RPBE on r2SCAN geometries predicts that the recoil ejection of Br from the surface of hydroxylated monoclinic HfO2(001), with 7.6 bridging OH per nm², then modified (OH replaced by Br: 0.9 per nm²) (kick along the outward normal to the Br atom, which has 1 Br-Hf bond to the surface and is outermost, 1.06 nm² cell at 0 K) (remark: not checked against measurements) has a neutral Br removal energy at frozen geometry of 4.61 eV.
RPBE on r2SCAN geometries gives the recoil ejection of Mo from the surface of N-modified Mo(100) (10.1 N nm⁻² added to the bare surface) (kick along the outward normal to the Mo atom, which has 9 Mo-Mo and 4 Mo-N bonds to the surface and lies 0.25 Å below the highest atom, 0.79 nm² cell at 0 K) (remark: the same calculation in r2SCAN missed its lab check on differences between elements' cohesive energies) a neutral Mo removal energy at frozen geometry of 7.22 eV.
RPBE on r2SCAN geometries predicts that the recoil ejection of SiF from the surface of initially clean Si(100)-p(2×2) (asymmetric dimers) with 1.7 HF/nm² added (kick along the outward normal to the group SiF as a whole, which has 3 Si-Si bonds to the surface and whose Si lies 1.50 Å below the highest atom, 1.18 nm² cell at 0 K) (remark: the same calculation in r2SCAN missed its lab check on differences between elements' cohesive energies) has a frozen-geometry removal energy E_rem of neutral SiF of 5.52 eV.